Calculated properties

Q: What does BLYP give for the (10-10) surface of K5CuSb2 in R-3m (6.8 Å film)?
A: The WF is 1.42 eV.

Task: estimate the DFT-LDA result for an YPtP(11-20) slab in P-6m2, hexagonal (12.2 Å film).
Answer: WF 4.35 eV

Task: estimate the HSE06 hybrid DFT result for an YNbAsO(100) slab in P4/nmm, tetragonal (5.9 Å film).
Answer: WF 3.63 eV

Task: estimate the r2SCAN meta-GGA result for the (110) surface of RhZnSn in F-43m (8.6 Å film).
Answer: WF 4.42 eV

Q: What does HISS give for a Ca6AuSb2(10-10) slab in P-62m, hexagonal (21.3 Å film) (remark: doubtful)?
A: The WF is 2.71 eV.

Task: estimate the r2SCAN meta-GGA result for a Sc5Rh4Sn(110) slab in P4/mmm, tetragonal (6.7 Å film).
Answer: WF 4.01 eV

Q: What does r2SCAN meta-GGA give for an ordered Hf0.25Ti0.75As0.5P0.5(11-20) slab in P3m1, trigonal (8.9 Å film)?
A: The WF is 4.21 eV.

Q: What does HSE06 hybrid DFT give for a Sc4NiCu3(110) slab in P4/mmm, tetragonal (6.7 Å film)?
A: The WF is 3.39 eV.

Task: estimate the r2SCAN meta-GGA result for the (110) surface of Ti2V2Mn in I4/mmm (4.3 Å film) (remark: doubtful).
Answer: WF 4.38 eV

Q: What does optB86b-vdW give for a U2RhC2(001) slab in I4/mmm, tetragonal (12.3 Å film)?
A: The WF is 3.26 eV.

Q: What does TM give for a HfNb2P(010) slab in Cmcm, orthorhombic (4.9 Å film)?
A: The WF is 3.81 eV.

Task: estimate the HSE06 hybrid DFT result for the (100) surface of Fe2MnGeN in I4/mcm (5.1 Å film) (remark: not the ground state; doubtful).
Answer: WF 3.61 eV

Q: What does DFT (PBEsol) give for the (111) surface of YbPb3 in Pm-3m (5.6 Å film)?
A: The WF is 3.57 eV.

Q: What does r2SCAN+SOC give for a Ni2AgSn(100) slab in Ama2, orthorhombic (4.4 Å film)?
A: The WF is 4.54 eV.

Q: What does r2SCAN+rVV10 give for a TiPd3(100) slab in I4/mmm, tetragonal (3.9 Å film)?
A: The WF is 4.78 eV.

Task: estimate the HSE06 hybrid DFT result for a thin (100)-oriented layer of SrPd2Sb2 (about 14 Å thick, with Ni for the outermost Pd).
Answer: WF 4.04 eV